First-principles data

PET-MAD-S 1.6 (machine-learned potential) predicts that B3C2GaRh4Y2 [Amm2] (remark: doubtful: the cell and its end members may not have kept one structure) has an energy of mixing from YRh2B2C and YRh2Ga2C in the I4/mmm structure of 53.56 meV/atom.